Simulation summary

## Pt2Sn in I4/mmm, Pd substitutional on Pt, substitution level 1/16
r²SCAN+SOC results
density of states within about 0.4 eV of the Fermi level: 0.350 states/eV per atom

## ScTiIr, (001) film, about 8 Å thick (on the ordered crystal's own axes)
HSEsol results
work function: 3.20 eV

## K2NaBi in P63/mmc
r2SCAN results
lattice constant a: 5.718 Å
lattice constant c: 11.18 Å

## Ge4HfNi2Ti in P4mm, vanadium substitutional on Hf, substitution level 1/4
r2SCAN results
substitution energy: 1.52 eV

## (100)-oriented Na2PtSe2 surface in Cmc21, film 3.7 angstroms in thickness
HSE06 results
theoretical smallest direct gap: 1.895 eV

## Ba2Sr3Pd in Immm, (100) surface, 6.6 Å film
r2SCAN results
density of states within about 0.2 eV of the Fermi level: 1.159 states/eV per atom

## AgAu5Sb in P4/mmm, neutral vacant Au site (10-fold site), 28-atom simulation cell
HSE06 results
density of states within about 0.4 eV of the Fermi level: 0.307 states/eV per atom

## CoCu3 in C2/m
MACE-MPA-0 (machine-learned potential) results
volume: 11.7 Å³/atom

## InIrRhTi in I-4m2, Mg substitutional on In, substitution level 1/8
r2SCAN results
density of states within about 0.4 eV of the Fermi level: 0.299 states/eV per atom

## Rh4CuAg4 in Imm2
r²SCAN+rVV10 results
remark: doubtful: it includes the strain energy of another functional's geometry
energy of formation: 0.26 eV/atom

## NaGaTe2 in I-42d, Bi substituting for Te, 1 in 16
r2SCAN results
net spin moment of the cell: 0.998 μB
largest spin moment on one atom: 0.379 μB

## HfPd3Te10V in P1, neutral vacant Te site (site 9 of 10), 30-atom simulation cell
PBEsol results
density of states within about 0.4 eV of the Fermi level: 0.519 states/eV per atom
spin polarisation near the Fermi level: 12.94 %
net spin moment of the cell: 1.214 μB
largest spin moment on one atom: 0.761 μB

## In3SbTe6 in Pm
r²SCAN+D3(BJ) results
density of states within about 0.4 eV of the Fermi level: 0.244 states/eV per atom
energy of mixing from In2Te3 and Sb2Te3 in the R-3m structure: -10.29 meV/atom

## NiSe2, sheet
HSEsol results
electron affinity: 4.58 eV

## As2Ga4NSb in I-4, C substitutional on N, substitution level 1/4
PBEsol results
substitution energy: 1.77 eV

## AgBr2GaI2 in P1
LAK results
theoretical widest gap near the Fermi level: 3.103 eV
theoretical gap between filled and empty levels: 3.103 eV

## (11-20)-oriented AsSbY2 surface in P63/mmc, film 6.2 angstroms in thickness
HSEsol results
theoretical band gap: 0.49 eV

## TaIrNiZn in I-4m2, (100) surface, 3.9 Å film
PBEsol results
work function: 4.38 eV

## Zr6Al2P in P-62m
PBEsol results
elastic constant C33: 171.0 GPa
elastic constant C44: 61.41 GPa
Poisson's ratio (Hill average): 0.292
longitudinal speed of sound in a polycrystal: 5.781 km/s
transverse speed of sound in a polycrystal: 3.134 km/s
elastic Debye temperature: 384.5 K

## Fe3Si in Fm-3m
r2SCAN results
net moment: 1.64 μB/atom
experimental value: saturation moment per atom = 1.27 μB (D0_3, 6.5 K, bulk, prepared at 800 C)

## AlPSiS in P3m1, sheet, 1 layer
r²SCAN+D3(BJ) results
mean electron mass: 0.74 m_e

## CGaNSc3 in P-3m1, W substitutional on Sc (next to 3 C), substitution level 1/18
optB88-vdW results
density of states within about 0.4 eV of the Fermi level: 0.414 states/eV per atom

## Bi3Sr5 in P63/mcm, La substitutional on Sr (14-fold site), substitution level 1/20
SevenNet-l3i5 (machine-learned potential) results
substitution energy: 0.08 eV

## LaRhSn in P-62m, (10-10) surface, 12.8 Å film
r2SCAN results
mean distance to the nearest neighbour: 2.842 Å
distance between the film's outermost nuclei: 11.53 Å
shortest distance between two atoms: 2.679 Å

## Pt2GeSi in P21/m
r2SCAN results
lattice constant a: 5.691 Å
lattice constant b: 3.647 Å
lattice constant c: 6.083 Å

## (100)-oriented BaGa3Mg surface in I-4m2, film 6.8 angstroms in thickness
r2SCAN results
work function: 3.56 eV

## AlGaMg12Zn2 in P4/mmm
PET-OMat-S (machine-learned potential) results
energy of formation: -0.03 eV/atom

## (110)-oriented FeRuScTa surface in F-43m, film 4.4 angstroms in thickness
LDA results
remark: doubtful: it includes the strain energy of another functional's geometry
surface energy: 2.33 J/m2

## Al3C9Ta11Ti in Cm, middle one of the dopant pairs
r²SCAN+SOC results
density of states within about 0.4 eV of the Fermi level: 0.274 states/eV per atom

## K2HSBr in P21/m, (010) surface, 9.6 Å film
HSE12s results
ionization energy: 5.63 eV

## Nb3Ru in Pm-3n
r²SCAN+SOC results
density of states within about 0.4 eV of the Fermi level: 0.701 states/eV per atom

## Ti5In2N3 in R-3m, Ge substituting for In, 1 in 8
r2SCAN results
lattice constant a: 3.051 Å
lattice constant c: 49.00 Å
mean distance from the doped site to its 12 nearest neighbours: 2.971 Å
change in volume per atom: -1.212 %